First-principles data

r²SCAN molecular dynamics predicts that one impact of a neutral 25 eV Ar atom on fluorinated monoclinic HfO2(-111), with 18.3 F per nm² (incident at 30° from the normal, on a line that passes 1.72 Å from F 1.0 Å above the top and 1.09 Å from Hf 0.5 Å below the top, slab at 0 K) (remark: one trajectory, not a mean) has an end-of-run kinetic energy of the non-escaping atoms at t = 252 fs of 7.63 eV, a final ΔE_pot (t = 252 fs) of 9.74 eV and an E_diss (damping into the surrounding solid, end of the 252 fs run) of 5.27 eV. r²SCAN-D4//ωB97X-D3(BJ) predicts that gas-phase Cu(Me-amd) + NH2 -> Cu(CH3NC(CH2)NCH3) + NH3 (Me-amd: N,N'-dimethylacetamidinate) (remark: the same calculation in ωB97M-V missed its lab check on activation energies; the saddle lies below the separated products) has an activation enthalpy at 298 K relative to the separated reactants on the doublet surface of -62.6 kJ mol⁻¹. optB88-vdW//rev-vdW-DF2 gives the step SiH3CH3* → SiH2CH3* + H* on Cp-precovered CoSi(100) (Co/Si termination, 1.9 Cp nm⁻²) (supercell area of 1.56 nm²) (remark: the same calculation in rev-vdW-DF2 missed its lab check on clean surfaces' barriers; it may split as it lands) an activation barrier relative to the adsorbed reactant of 0.21 eV. r²SCAN+rVV10 gives an I atom (bonded to Hf; one of 2 alike) of intact adsorbed HfI4 on bare CoSi2(111), ending in a Si-Co-Si trilayer (coverage 0.91 per nm²) (remark: at best metastable, as a reacted form is lower) an I-Hf bond distance of 2.70 angstrom and a height relative to the topmost heavy atom of the surface before adsorption of 3.6 angstrom. HSE06 predicts that a Co_Si center in sinoite (disilicon dinitride oxide) (charge 0, spin 5/2, about C1 symmetry, nucleus: Si with 1 O at 1.62 Å and 3 N at 1.71 to 1.73 Å, 3.06 Å from the atom with the most spin) (remark: the isotropic part lacks core polarization) has a smallest-magnitude principal value of the ²⁹Si hyperfine tensor of -0.64 MHz, a median-magnitude eigenvalue of A(²⁹Si) of -1.08 MHz and a largest-magnitude principal value of the ²⁹Si hyperfine tensor of -2.65 MHz. rev-vdW-DF2 predicts that the decomposition of surface-bound Al(CH3)2Cl to surface-bound Al(CH3)2 and Cl on Al-terminated RuAl(100) bearing a Cp precoverage of 3.1 per nm² (supercell area of 1.61 nm²) (remark: this method missed its lab check on clean surfaces' barriers; the barrier may be far too high, as the top wasn't joined to the reactant; any barrier to entering the layer is left out; no saddle, as the path falls straight to the products) has an apparent activation energy along the proposed path, relative to the reactant in the gas phase of -0.24 eV. r2SCAN gives P-doped ZnO (P63mc, 2.78% of Zn sites substituted, 1.2×10²¹ cm⁻³) (neutral dopant array, unrelaxed cell (undoped r2SCAN lattice), site symmetry m, SOC off) (remark: not checked against measurements; another form is close in energy, and other methods may prefer it) an energy shift on doping of the lowest component of the split conduction band minimum of -0.966 eV, a Bloch spectral weight of the lowest-lying level of the split CB edge of 21 %, a doping-induced shift of the second-lowest level of the split conduction band edge of 0.291 eV and an unfolded spectral weight of the second-lowest component of the split conduction band minimum of 71 %. r²SCAN + one-dimensional multiphonon theory with HSE06 coupling predicts that Ga_Al–V_O in alpha-alumina (total magnetic moment 0 μB for q = +2 and 1 μB for q = +1, metastable configuration at q = +1) (remark: one charge is never the lowest (negative U); other routes probably dominate; such values missed their lab check badly, and real capture can be far faster) has a direct non-radiative multiphonon capture cross-section for electrons at 300 K, defect initially in charge state +2 of 3.3e-24 cm². PBEsol on r²SCAN geometries gives Be migration by the interstitial mechanism in V2N (space group P-31m) (remark: not checked against measurements) a barrier to migration parallel to the (001) plane of 1.74 eV, a 3D migration barrier of 2.18 eV and a formation energy of the highest transition state for Be migration, referenced to bulk Be of 4.35 eV. r2SCAN predicts that an extra B atom in amorphous Ti60Ni40 (mean over cells, at the highest saddle of the easiest endless path) (remark: a learned potential made the glass) has a shortest B–host distance of 1.91 angstrom and a number of host atoms coordinating B of 6.3. r²SCAN ΔSCF on r²SCAN+rVV10 geometries gives a C atom (in C2H5Zn; bonded to 2 H, C and Zn) of the adsorbed product of the step O-H* + ZnEt2 → O-ZnEt* + C2H6 on O-terminated TiN(111) (1 ML of O on the sites of the next N layer, with H on one third of the O atoms) (adsorbate coverage of 1.08 per nm²) (remark: not checked against measurements; an idealized termination; the product may have lower forms; the hole is probably overscreened in this small cell) a core-level C 1s binding-energy shift (relative to C bonded to 2 H, C and Zn in gaseous ZnEt2, after adding the adsorbate-free surface's work function) of -1.38 eV and a final-state (screening) part of the C 1s shift (relative to C bonded to 2 H, C and Zn in gaseous ZnEt2, after adding the adsorbate-free surface's work function) of -1.34 eV. r²SCAN+rVV10 gives B2H6 adsorbed on fluorinated rutile SnO2(110), with 4.7 terminal F and 4.7 bridging F per nm² (coverage 0.78 per nm², intact) (remark: not checked against measurements; depends on the slab's thickness; at best metastable, as a reacted form is lower in r2SCAN+rVV10) an energy of adsorption, negative when adsorption is favorable of -0.28 eV. DD-PBE0 on r²SCAN geometries gives interstitial Ni in amorphous Si4O5N2 (charge state +1, E_F at midgap, averaged over the lowest-energy site of each cell) (remark: not checked against measurements; a learned potential made the glass) a dissolution energy with respect to a free Ni atom of -2.24 eV. rev-vdW-DF2 predicts that ligand dissociation (Al(CH3CH(CH2)CH3)3Cl* → Al(CH3CH(CH2)CH3)2Cl* + CH3CH(CH2)CH3*) on the Al termination of NiAl(100) has an aluminum-carbon distance in the activated complex (bond being broken) of 3.25 angstrom, a transition-state imaginary-mode wavenumber with immobile slab atoms, sign dropped of 36 cm⁻¹, a q_ads(TS), net Bader charge of -1.09 e and a ΔZPE‡ (forward) of 0.00 eV. rev-vdW-DF2 gives subsurface F interstitial at the Si-terminated (112) surface of tetragonal WSi2 (adsorbate density 4.8 F nm⁻² (4/cell), lowest-energy subsurface position of the weakest-bound atom for depths down to 2.15 Å, remaining adsorbates on the surface) (remark: a host atom moved far off its site) a largest shift in a host atom's position caused by all fluorine atoms in the cell of 1.27 angstrom and a host deformation energy E_def (per cell, all F atoms combined) of 1.92 eV. one-shot HSE06 on r²SCAN+rVV10 orbitals and geometries gives a slab model of the tetragonal Hf0.5Zr0.5O2 (001) surface (P42/nmc, free-standing, 4 cation layers) (indexed with a = 3.6 Å, b = 3.6 Å, c = 5.2 Å, Hf and Zr on alternating planes, each surface with 2 × (2 F in place of one O) per 26 Å²) (remark: not checked against measurements; the film left that phase as it relaxed, and what it became depends on the search; the bare film is only metastable) an energy of the exchange reaction between the bare film and HF, evolving H2O, per O replaced by 2 F (negative if exothermic) of -2.131 eV.